Calculated properties

cadmium orthosilicate (Cd2SiO4) (R-3, rhombohedral) by r²SCAN => volume 14 Å³/atom
LiCrGeO4 (P4122, tetragonal) by r²SCAN => volume 10 Å³/atom